Calculated properties

PBEsol run on HfO2 (polar orthorhombic Pca2₁) doped with Sc on 6.25% of the cation sublattice and charge-balanced by vacancies on 1.56% of O sites, clamped to the polar phase's (111) plane at -3% biaxial strain, in its own lowest orientation, one quasi-random Hf30Sc2O63 cell (remark: not checked against measurements) finished: shortest pseudocubic lattice parameter = 4.973 Å, intermediate pseudocubic lattice constant = 5.008 Å, pseudocubic long-axis length = 5.151 Å
PBEsol run on polar orthorhombic (Pca21) HfO2 with Y on 6.25% of the cation sites and Ta on 6.25% of the cation sites, clamped to the polar phase's (001) plane at +2% biaxial strain, in its own lowest orientation, one quasi-random Hf28Y2Ta2O64 cell (remark: not checked against measurements) finished: shortest pseudocubic lattice parameter = 4.969 Å, intermediate pseudocubic lattice constant = 5.130 Å, pseudocubic long-axis length = 5.340 Å
r2SCAN run on Mg-doped m-HfO2 (P21/c), 6.25 cat% Mg, with 3.12% compensating O vacancies, clamped to the polar phase's (111) plane at -2% biaxial strain, in its own lowest orientation, one quasi-random Hf30Mg2O62 cell (remark: not checked against measurements; the monoclinic phase is strongly distorted) finished: shortest pseudocubic lattice parameter = 5.049 Å, intermediate pseudocubic lattice constant = 5.136 Å, pseudocubic long-axis length = 5.306 Å
HSE06 run on Hf0.5Zr0.5O2 in the tetragonal P42/nmc structure with Sc replacing 3.12% of the cations and H replacing 1.56% of the anions, stress-free, one quasi-random Zr16Hf15ScO63H cell (remark: not checked against measurements) finished: shortest pseudocubic lattice parameter = 5.064 Å, intermediate pseudocubic lattice constant = 5.064 Å, pseudocubic long-axis length = 5.188 Å
r2SCAN run on orthorhombic Hf0.5Zr0.5O2 (space group Pbca, antipolar), clamped to the polar phase's (101) plane at -1% biaxial strain, in its own lowest orientation, one quasi-random Hf16Zr16O64 cell (remark: not checked against measurements) finished: shortest pseudocubic lattice parameter = 5.000 Å, intermediate pseudocubic lattice constant = 5.072 Å, pseudocubic long-axis length = 5.244 Å
r2SCAN run on tetragonal P42/nmc ZrO2 with Y and Mo substituting 6.25% and 3.12% of the cations, respectively, stress-free, one quasi-random Zr29Y2MoO64 cell (remark: not checked against measurements) finished: shortest pseudocubic lattice parameter = 5.108 Å, intermediate pseudocubic lattice constant = 5.123 Å, pseudocubic long-axis length = 5.223 Å
r2SCAN run on non-polar orthorhombic (Pbcn) HfO2 with S on 6.25% of the anion sites, stress-free, Hf32O60S4 cell (remark: not checked against measurements) finished: shortest pseudocubic lattice parameter = 5.004 Å, intermediate pseudocubic lattice constant = 5.265 Å, pseudocubic long-axis length = 5.739 Å
r²SCAN+rVV10 run on tetragonal P42/nmc ZrO2 with Mg and W substituting 6.25% and 6.25% of the cations, respectively, stress-free, one quasi-random Zr28Mg2W2O64 cell (remark: not checked against measurements; the tetragonal cell is distorted, and is tetragonal only on average) finished: shortest pseudocubic lattice parameter = 5.071 Å, intermediate pseudocubic lattice constant = 5.079 Å, pseudocubic long-axis length = 5.248 Å
r²SCAN+rVV10 run on monoclinic (P21/c) ZrO2 with N on 1.56% of the anion sites and Cl on 1.56% of the anion sites, stress-free, Zr32O62NCl cell (remark: not checked against measurements) finished: shortest pseudocubic lattice parameter = 5.142 Å, intermediate pseudocubic lattice constant = 5.258 Å, pseudocubic long-axis length = 5.277 Å
r2SCAN run on Ca-doped antipolar orthorhombic Pbca Hf0.5Zr0.5O2 with 6.25% Ca on the cation sites and 3.12% charge-compensating O vacancies on the O sites, clamped to the polar phase's (001) plane at -2% biaxial strain, in its own lowest orientation, one quasi-random Hf15Zr15Ca2O62 cell (remark: not checked against measurements) finished: shortest pseudocubic lattice parameter = 4.955 Å, intermediate pseudocubic lattice constant = 5.167 Å, pseudocubic long-axis length = 5.281 Å
r²SCAN+rVV10 run on La-doped antipolar orthorhombic Pbca ZrO2 with 12.5% La on the cation sites and 3.12% charge-compensating O vacancies on the O sites, clamped to the polar phase's (001) plane at -2% biaxial strain, in its own lowest orientation, one quasi-random Zr28La4O62 cell (remark: not checked against measurements) finished: shortest pseudocubic lattice parameter = 5.037 Å, intermediate pseudocubic lattice constant = 5.169 Å, pseudocubic long-axis length = 5.330 Å
PBEsol run on tetragonal (P42/nmc) HfO2 with Y on 6.25% of the cation sites and V on 6.25% of the cation sites, stress-free, one quasi-random Hf28Y2V2O64 cell (remark: not checked against measurements; the tetragonal cell is distorted, and is tetragonal only on average) finished: shortest pseudocubic lattice parameter = 5.058 Å, intermediate pseudocubic lattice constant = 5.075 Å, pseudocubic long-axis length = 5.190 Å
r2SCAN run on tetragonal (P42/nmc) HfO2 with Y on 9.38% of the cation sites and V on 9.38% of the cation sites, stress-free, one quasi-random Hf26Y3V3O64 cell (remark: not checked against measurements) finished: shortest pseudocubic lattice parameter = 5.077 Å, intermediate pseudocubic lattice constant = 5.102 Å, pseudocubic long-axis length = 5.205 Å
r²SCAN+rVV10 run on ZrO2 in the monoclinic P21/c phase, anion-doped with S on 1.56% of anion sites, stress-free, Zr32O63S cell (remark: not checked against measurements) finished: shortest pseudocubic lattice parameter = 5.131 Å, intermediate pseudocubic lattice constant = 5.254 Å, pseudocubic long-axis length = 5.267 Å
PBEsol run on antipolar orthorhombic (Pbca) ZrO2 with Ce on 12.5% of the cation sites, clamped to the polar phase's (111) plane at 0% biaxial strain, in its own lowest orientation, one quasi-random Zr28Ce4O64 cell (remark: not checked against measurements) finished: shortest pseudocubic lattice parameter = 5.093 Å, intermediate pseudocubic lattice constant = 5.130 Å, pseudocubic long-axis length = 5.281 Å
PBEsol run on Sc/Mo co-doped orthorhombic Pbcn HfO2 with 12.5% Sc and 6.25% Mo on the cation sites, stress-free, one quasi-random Hf26Sc4Mo2O64 cell (remark: not checked against measurements) finished: shortest pseudocubic lattice parameter = 4.883 Å, intermediate pseudocubic lattice constant = 5.186 Å, pseudocubic long-axis length = 5.716 Å
LDA run on monoclinic (P21/c) Hf0.75Zr0.25O2 with Y on 12.5% of the cation sites and compensating vacancies on 3.12% of the O sites, stress-free, one quasi-random Hf21Zr7Y4O62 cell finished: shortest pseudocubic lattice parameter = 5.108 Å, intermediate pseudocubic lattice constant = 5.161 Å, pseudocubic long-axis length = 5.255 Å
LDA run on Pca2₁ HfO2 with 6.25% Ti on the cation sites, clamped to the polar phase's (111) plane at -2% biaxial strain, in its own lowest orientation, one quasi-random Hf30Ti2O64 cell (remark: not checked against measurements) finished: shortest pseudocubic lattice parameter = 4.928 Å, intermediate pseudocubic lattice constant = 4.941 Å, pseudocubic long-axis length = 5.126 Å
PBEsol run on non-polar orthorhombic (Pbcn) HfO2 with In on 6.25% of the cation sites and compensating vacancies on 1.56% of the O sites, clamped to the polar phase's (001) plane at -2% biaxial strain, in its own lowest orientation, one quasi-random Hf30In2O63 cell (remark: not checked against measurements) finished: shortest pseudocubic lattice parameter = 4.927 Å, intermediate pseudocubic lattice constant = 5.126 Å, pseudocubic long-axis length = 5.712 Å
r2SCAN run on Pca2₁ Hf0.5Zr0.5O2 with 12.5% Ti on the cation sites, clamped to the polar phase's (111) plane at -2% biaxial strain, in its own lowest orientation, one quasi-random Hf14Zr14Ti4O64 cell (remark: not checked against measurements) finished: shortest pseudocubic lattice parameter = 4.984 Å, intermediate pseudocubic lattice constant = 5.009 Å, pseudocubic long-axis length = 5.207 Å
r²SCAN+rVV10 run on Sc-doped m-ZrO2 (P21/c), 12.5 cat% Sc, with 3.12% compensating O vacancies, clamped to the polar phase's (001) plane at 0% biaxial strain, in its own lowest orientation, one quasi-random Zr28Sc4O62 cell (remark: not checked against measurements) finished: shortest pseudocubic lattice parameter = 5.064 Å, intermediate pseudocubic lattice constant = 5.232 Å, pseudocubic long-axis length = 5.299 Å
PBEsol run on tetragonal P42/nmc HfO2 with Ba and Ta substituting 3.12% and 6.25% of the cations, respectively, stress-free, one quasi-random Hf29Ta2BaO64 cell (remark: not checked against measurements; the tetragonal cell is distorted, and is tetragonal only on average) finished: shortest pseudocubic lattice parameter = 5.091 Å, intermediate pseudocubic lattice constant = 5.093 Å, pseudocubic long-axis length = 5.155 Å
r2SCAN run on HfO2:Y,H (Pbcn, Y cation fraction 3.12%, H anion fraction 1.56%), stress-free, one quasi-random Hf31YO63H cell (remark: not checked against measurements) finished: shortest pseudocubic lattice parameter = 4.920 Å, intermediate pseudocubic lattice constant = 5.225 Å, pseudocubic long-axis length = 5.732 Å
PBEsol run on P42/nmc Hf0.5Zr0.5O2 with Se replacing 6.25% of the anions, stress-free, one quasi-random Hf16Zr16O60Se4 cell (remark: not checked against measurements; the tetragonal cell is distorted, and is tetragonal only on average) finished: shortest pseudocubic lattice parameter = 5.139 Å, intermediate pseudocubic lattice constant = 5.182 Å, pseudocubic long-axis length = 5.346 Å
PBEsol run on ZrO2:La,Sc (P21/c monoclinic), La on 6.25% and Sc on 6.25% of cation sites, compensating vacancies on 3.12% of O sites, stress-free, one quasi-random Zr28La2Sc2O62 cell (remark: not checked against measurements) finished: shortest pseudocubic lattice parameter = 5.168 Å, intermediate pseudocubic lattice constant = 5.218 Å, pseudocubic long-axis length = 5.303 Å
LDA run on Ba-doped m-Hf0.75Zr0.25O2 (P21/c), 6.25 cat% Ba, with 3.12% compensating O vacancies, stress-free, one quasi-random Hf23Zr7Ba2O62 cell (remark: not checked against measurements) finished: shortest pseudocubic lattice parameter = 5.045 Å, intermediate pseudocubic lattice constant = 5.207 Å, pseudocubic long-axis length = 5.232 Å
PBEsol run on (Sc, Cl)-codoped ZrO2 in the antipolar Pbca structure (3.12% cation and 1.56% anion substitution, respectively), stress-free, one quasi-random Zr31ScO63Cl cell (remark: not checked against measurements) finished: shortest pseudocubic lattice parameter = 5.034 Å, intermediate pseudocubic lattice constant = 5.082 Å, pseudocubic long-axis length = 5.260 Å
PBEsol run on monoclinic Hf0.5Zr0.5O2 of space group P21/c doped with Sc at a 3.12% cation-site fraction and F at a 1.56% anion-site fraction, stress-free, one quasi-random Zr16Hf15ScO63F cell (remark: not checked against measurements) finished: shortest pseudocubic lattice parameter = 5.115 Å, intermediate pseudocubic lattice constant = 5.190 Å, pseudocubic long-axis length = 5.285 Å
r²SCAN+rVV10 run on monoclinic Hf0.5Zr0.5O2 (P21/c) alloyed with La and P at 3.12% and 3.12% of the metal sites, respectively, stress-free, one quasi-random Hf15Zr15LaPO64 cell (remark: not checked against measurements) finished: shortest pseudocubic lattice parameter = 5.151 Å, intermediate pseudocubic lattice constant = 5.188 Å, pseudocubic long-axis length = 5.322 Å
HSE06 run on tetragonal P42/nmc Hf0.5Zr0.5O2 with Mg and W substituting 6.25% and 6.25% of the cations, respectively, stress-free, one quasi-random Hf14Zr14Mg2W2O64 cell (remark: not checked against measurements; the tetragonal cell is distorted, and is tetragonal only on average) finished: shortest pseudocubic lattice parameter = 5.060 Å, intermediate pseudocubic lattice constant = 5.066 Å, pseudocubic long-axis length = 5.265 Å
r2SCAN run on antipolar orthorhombic (Pbca) Hf0.5Zr0.5O2 with Ge on 6.25% of the cation sites and Ti on 6.25% of the cation sites, stress-free, one quasi-random Hf14Zr14Ge2Ti2O64 cell (remark: not checked against measurements) finished: shortest pseudocubic lattice parameter = 4.988 Å, intermediate pseudocubic lattice constant = 5.055 Å, pseudocubic long-axis length = 5.209 Å
r2SCAN run on antipolar orthorhombic (Pbca) Hf0.5Zr0.5O2 with Sr on 3.12% of the cation sites and compensating vacancies on 1.56% of the O sites, clamped to the polar phase's (001) plane at +3% biaxial strain, in its own lowest orientation, one quasi-random Zr16Hf15SrO63 cell (remark: not checked against measurements) finished: shortest pseudocubic lattice parameter = 4.923 Å, intermediate pseudocubic lattice constant = 5.209 Å, pseudocubic long-axis length = 5.436 Å